## beta-Ga2O3 (C2/m), Ca on Ga's site next to Zr on Ga's site, in its lowest form at each charge
HSE06 results
remark: the supercell may bias an open shell's anisotropy; not checked against measurements
thermodynamic transition level ε(+1/0) relative to the valence band maximum at a hydrostatic volumetric strain of -1.5%: 0.501 eV
thermodynamic transition level ε(+1/0) relative to the valence band maximum at a hydrostatic volumetric strain of +1.5%: 0.512 eV
(+1/0) charge transition level above the VBM at +2% biaxial strain in the (001) plane: 0.407 eV
ε(+1/0) − E_VBM under [100] uniaxial stress at -1% strain: 0.497 eV
ε(+1/0) − E_VBM under [100] uniaxial stress at +1% strain: 0.494 eV

## In-Ga-Zn oxide (amorphous, 4:2:3 metal atomic ratio), O atom (neighbours Ga at 1.83 Å (which has 4 O), Zn at 2.00 Å (4 O), In at 2.11 Å (5 O); 2.72 Å from the defect) at an O vacancy (charge 0; the missing O was bonded to 2 In and 2 Zn; nearest metals Zn at 1.8 Å, In at 1.9 Å, Zn at 2.1 Å, In at 2.4 Å and Ga at 3.4 Å), broadened by 1 eV, energy scale aligned to the experimental peak of ZnO
r2SCAN with a full core hole results
remark: such values missed their lab check; a learned potential made the glass
rising-edge energy at 0.25 Mb in the O K-edge absorption spectrum: 531.09 eV
intensity-weighted mean energy of the O K-edge absorption (528–548 eV): 538.88 eV
oxygen K-edge absorption peak energy (1st of 5 peaks): 534.3 eV
hν at the 2nd of 5 O K-edge absorption maxima: 538.0 eV
energy of the 3rd of 5 absorption maxima at the oxygen K edge: 539.8 eV
O K-edge XANES peak energy (peak 4 of 5): 542.5 eV

## Hf-site Co in free-standing 1T-HfSe2 single layer
rev-vdW-DF2 results
remark: depends on the cell's size; a carrier spreads over the cell; such values missed their lab check
(0/-) thermodynamic transition level above the valence band edge: 0.18 eV
(0/-) thermodynamic transition level below the conduction band edge: 0.39 eV
ε(0/-1) − E_vac: -5.51 eV

## Si-Si scission of Si(OH)3-SiH2PH2 by HF2⁻, aqueous phase, P:Si cluster model, with 3 extra explicit water molecules and 1 M etchant, via an associative route
DLPNO-CCSD(T)/CBS//B3LYP-D4 plus ωB97M-V/SMD solvation results
remark: this method missed its lab check
reactant-complex free energy at 25 °C, referenced to the free reactants: 11.0 kJ mol⁻¹
G(TS1) − G(separated reactants) for Si–F bond formation with H transfer at 25 °C: 56.7 kJ mol⁻¹
relative free energy ΔG of the adduct IM1 at 25 °C (separated reactants taken as zero): 38.7 kJ mol⁻¹
G(TS2) − G(separated reactants) for the Si–Si bond-breaking step at 25 °C: 59.9 kJ mol⁻¹
relative Gibbs energy ΔG of INT2 (bond cleaved, incoming group bound to the central atom, 25 °C, separated reactants as zero): 37.3 kJ mol⁻¹
relative Gibbs energy of the post-reaction complex (25 °C, separated reactants as zero): -107.0 kJ mol⁻¹

## HfB2 (P6/mmm), Zr_Hf center
r²SCAN results
remark: not checked against measurements; may not be converged with the cell's size
Zr impurity formation energy, referenced to bulk Zr and bulk Hf: 0.03 eV

## pre-reaction complex of the gas-phase protolysis Ga(CH3O)2F + CH3OH → Ga(CH3O)3 + HF, singlet state
ωB97X-D3(BJ) results
d(H–F) for the bond formed by the reaction: 2.35 angstrom
Mayer bond order of the new H–F bond made by the reaction: 0.00

## the gas-phase reaction MoO2(acac)2 + Si(NH2)3 → MoO(acac)2 + Si(O)(NH2)3, second reactant: a molecular model of a K centre, which is a threefold Si with an unpaired electron; surface modeled: silicon nitride; acac: acetylacetonate
ωB97X-D3(BJ) results
internuclear separation of the reacting Mo–O bond in the first reactant: 1.67 angstrom
Mayer bond order of the reacting Mo-O bond in the first reactant: 2.04
q_Hirshfeld(Mo) in the first reactant: 0.93 e

## aluminum ad-atom on a free-standing SnO sheet one layer thick
r2SCAN+rVV10 + spin-orbit coupling results
remark: the same atoms are lower as another defect; such values missed their lab check
(0/-) thermodynamic transition level above the valence band edge: 2.48 eV
(0/-) thermodynamic transition level below the conduction band edge: 0.93 eV
ε(0/-1) − E_vac: -3.38 eV

## reaction Co(CH3N(CH3)CH2CHN(CH3)CH3)Cl* → CoCl* + CH3N(CH3)CH2CHN(CH3)CH3* on Co(0001)
r2SCAN+rVV10//rev-vdW-DF2 results
remark: the same calculation in rev-vdW-DF2 missed its lab check; an earlier saddle may be higher
E_TS − E_IS, with the adsorbed reactant as initial state: 1.02 eV

## zinc-blende GaAs (F-43m), Cr on Ga's site, charge -1, spin 2, about Cs symmetry, nucleus: As with 3 Ga at 2.41 to 2.44 Å and 1 Cr at 2.49 Å, 2.49 Å from the atom with the most spin, mean of 2 alike
r2SCAN on HSE06 geometries results
remark: the isotropic part lacks core polarization; in a test radical the isotropic part was over 25% off the all-electron value
Fermi contact hyperfine constant of ⁷⁵As: -22.8 MHz
b(⁷⁵As) (anisotropic hf term, A∥ = a + 2b): -4.35 MHz

## amorphous In-Zn-O with In:Zn = 1:2, O atom (bonded to 2 In and 2 Zn; 2.84 Å from the defect) at an O vacancy holding two H (charge +2; as one H on metal and a hydroxyl; the missing O was bonded to 2 In and 1 Zn; nearest metals Zn at 1.9 Å, In at 2.0 Å, In at 2.0 Å, In at 3.2 Å and Zn at 3.9 Å)
HSE06 on r2SCAN geometries results
remark: such values missed their lab check; a learned potential made the glass
C_Q (e²qQ/h) of ¹⁷O: -3.75 MHz

## HfZrO4 (Pc), v_Hf center, spin state with total moment 0 μB for defect charge 0 and 1 μB for defect charge -1
r²SCAN results
remark: the same atoms are lower as another defect; a lower electronic state was found; such values missed their lab check
ΔE_rel at q = 0, initial geometry q = -1: 1.40 eV
ΔE_rel at q = -1, initial geometry q = 0: 3.69 eV

## dissociation of adsorbed SiH3Br into adsorbed SiH3 and adsorbed Br on the Si-terminated (021) surface of ZrSi2 (c < a < b setting)
rev-vdW-DF2 results
d_TS(Si-Br), breaking bond: 2.50 angstrom
rigid-slab imaginary frequency at the first-order saddle point, given as a positive number: 66 1/cm
net Bader charge of the adsorbate at the transition state: -0.31 e
ZPE correction to the forward barrier: -0.03 eV

## gaseous In(NMe2)3, name: tris(dimethylamido)indium
binary-encounter-Bethe (BEB) theory on G0W0 levels//ωB97X-D3(BJ) results
remark: not checked against measurements
Maxwellian electron-impact ionization rate coefficient at T_e = 2 eV: 1.4e-15 m³/s
Maxwellian electron-impact ionization rate coefficient at T_e = 3 eV: 8.6e-15 m³/s
Maxwellian electron-impact ionization rate coefficient at T_e = 5 eV: 4.7e-14 m³/s
Maxwellian electron-impact ionization rate coefficient at T_e = 10 eV: 2.2e-13 m³/s

## free-standing (111) slab of polar orthorhombic (Pca21) Hf0.5Zr0.5O2 with 6 cation layers, P ∥ c, Hf/Zr layer-ordered, 1×2 supercell, passivated by 2 OH⁻ on the +P face and 2 H⁺ on the −P face, 2 La_Hf + 1 V_O per 91 Å², dopants in the top cation layer of the +P face
PBEsol on r2SCAN+rVV10 geometries results
remark: not checked against measurements; includes a lasting rearrangement of the host
La dissolution energy from hexagonal-phase La2O3, with monoclinic HfO2 as by-product: -1.527 eV per La

## amorphous Ga-Zn-O with Ga:Zn = 1:1, Zn atom (bonded to 4 O at 1.97 to 2.20 Å), non-defective cell, melt-quench realization 7
HSE06 on r2SCAN geometries results
remark: such values missed their lab check; a learned potential made the glass
nuclear quadrupole coupling constant C_Q of ⁶⁷Zn: 36.3 MHz

## w-AlN, Y_Al–v_Al complex, 0 charge state, S = 3/2, symmetry close to Cs
HSE06 results
net spin magnetization summed over all Al sites: 0.02 electrons
net spin magnetization summed over all N sites: 2.98 electrons
net spin magnetization summed over all Y sites: 0.00 electrons

## In-Ga-Zn oxide (amorphous, 2:3:1 metal atomic ratio), Ga atom (bonded to 4 O at 1.82 to 1.97 Å), non-defective cell, melt-quench realization 6
r²SCAN results
remark: such values missed their lab check; a learned potential made the glass
gallium-71 quadrupolar coupling C_Q: 26.3 MHz
electric field gradient asymmetry parameter: 0.33

## (111)-oriented CoSi2 with a bare surface ending in the atomic planes Si, Co, Si, B atom (bonded to 3 H, and to Si and Co of the surface) of intact adsorbed BH3, areal coverage of 0.91 per square nanometer
PBEsol ΔSCF on r2SCAN+rVV10 geometries results
remark: not checked against measurements
XPS chemical shift of B 1s vs. B bonded to 3 H in BH3(g) (adsorbate-free surface work function added): -5.45 eV

## surface dissociation step CH3CHCH3* + * → CH3CHCH2* + H* on N/Ti-terminated TiN(100)
harmonic transition-state theory on RPBE//rev-vdW-DF2 results
lg(k_fwd/s⁻¹) at 200 °C: 0.9
lg(k_fwd/s⁻¹) at 300 °C: 3.1
lg(k_fwd/s⁻¹) at 400 °C: 4.6
log10 of the reverse rate coefficient in s⁻¹ per surface site at 300 °C, for unit coverages of the reacting species: 7.9

## Fe bulk (Im-3m), etch reaction Fe(s) + 2 HCl(g) + pyridine(g) → FeCl2(py)(g) + H2(g) (py = pyridine)
rev-vdW-DF2//r2SCAN+rVV10 results
remark: only r2SCAN+rVV10 has a lab check's verdict
total reaction energy per atom removed: -0.33 eV

## precursor complex for the gas-phase IrH(CO)4 + SiCl2 → Ir(SiHCl2)(CO)4 insertion, singlet state
r2SCAN-D4//ωB97X-D3(BJ) results
remark: not checked against measurements
298 K enthalpy referenced to the isolated reactants: -15.6 kJ mol⁻¹

## gas-phase dissociative ionization e⁻ + BBr3(NHMe2) → BBr3 + HNMe2⁺ + 2 e⁻
ωB97M-V//ωB97X-D3(BJ) results
remark: not checked against measurements
0 K thermochemical threshold energy: 9.67 eV

## a shorted capacitor of polar (Pca21) HfO2 (001) between W(110) electrodes, 8 cation planes thick, bcc W strained to fit the film, abrupt single-domain model, polarization counted from cubic fluorite, with 1/2 H added for each outermost cation at its top interface
PBEsol on r2SCAN+rVV10 geometries results
remark: not checked against measurements; such voltages were far off in lab checks, mostly with the wrong sign
built-in potential V_bi (n-type Schottky barrier at the top electrode minus that at the bottom, at D = 0): 0.01 V

## amorphous In-Zn-O with In:Zn = 2:1, O atom (bonded to 1 In and 2 Zn at 1.92 to 2.17 Å), non-defective cell, melt-quench realization 3
HSE06 on r2SCAN geometries results
remark: such values missed their lab check; a learned potential made the glass
C_Q (e²qQ/h) of ¹⁷O: -2.03 MHz

## reaction of adsorbed RuCl2(CO)3 with adsorbed Zn to give adsorbed RuCl(CO)3 and adsorbed ZnCl on Ru(0001) pre-covered with 15.7 Zn atoms per nm², cell cross-section 1.59 nm^2
r2SCAN+rVV10//rev-vdW-DF2 results
remark: the same calculation in rev-vdW-DF2 missed its lab check on clean surfaces' barriers; it may split as it lands
transition-state energy relative to the separately adsorbed reactants: 0.02 eV

## monoclinic HfO2, vanadium atom occupying a hafnium lattice site, charge +2, spin 1/2, about C1 symmetry, nucleus: O with 1 V at 1.73 Å and 2 Hf at 2.25 to 2.44 Å, 2.58 Å from the atom with the most spin
r2SCAN on HSE06 geometries results
remark: a lower, rearranged state exists; in a test radical the isotropic part was over 25% off the all-electron value
¹⁷O isotropic hyperfine coupling constant: -5.81 MHz
axial component of the ¹⁷O hyperfine tensor, (A∥ − A_iso)/2: -4.93 MHz

## In-Ga-Zn oxide (amorphous, 1:2:1 metal atomic ratio), O atom (bonded to 2 In and 1 Ga; 2.64 Å from the defect) at an O vacancy holding one H (charge +1; as H on metal; the missing O was bonded to 1 In and 2 Ga; nearest metals Ga at 1.8 Å, In at 2.3 Å, Zn at 2.8 Å, Zn at 2.8 Å and Zn at 3.1 Å)
HSE06 on r2SCAN geometries results
remark: such values missed their lab check; a learned potential made the glass
C_Q (e²qQ/h) of ¹⁷O: 6.27 MHz

## gaseous SiCl(OMe)2, name: chlorodimethoxosilicon
G0W0@ωB97X-D3(BJ)//ωB97X-D3(BJ) results
remark: not checked against measurements
negative of the energy of occupied level 19 relative to vacuum, counted from the highest, degenerate levels grouped: 31.5 eV
negative of the energy of occupied level 20 relative to vacuum, counted from the highest, degenerate levels grouped: 32.0 eV

## In-Ga-Zn oxide (amorphous, 10:1:1 metal atomic ratio), In atom (bonded to 5 O at 2.07 to 2.18 Å), non-defective cell, melt-quench realization 6
r²SCAN results
remark: such values missed their lab check, which had only other elements; a learned potential made the glass
nuclear quadrupole interaction constant C_Q(¹¹⁵In): -129 MHz
electric field gradient asymmetry parameter: 0.39

## gas-phase dissociation NbF5(thf)⁺ (in loosely held pieces) → NbF4(thf) + F⁺, thf: tetrahydrofuran
ωB97M-V//ωB97X-D3(BJ) results
remark: not checked against measurements
energy of dissociation at 0 K: 12.71 eV

## gaseous AuO, name: gold monoxide
G0W0@ωB97X-D3(BJ)//ωB97X-D3(BJ) results
remark: not checked against measurements
negative of the energy of occupied level 7 relative to vacuum, counted from the highest, degenerate levels grouped: 12.6 eV
negative of the energy of occupied level 8 relative to vacuum, counted from the highest, degenerate levels grouped: 13.4 eV
negative of the energy of occupied level 9 relative to vacuum, counted from the highest, degenerate levels grouped: 13.6 eV
negative of the energy of occupied level 10 relative to vacuum, counted from the highest, degenerate levels grouped: 14.3 eV
negative of the energy of occupied level 11 relative to vacuum, counted from the highest, degenerate levels grouped: 26.9 eV
negative of the energy of occupied level 12 relative to vacuum, counted from the highest, degenerate levels grouped: 29.1 eV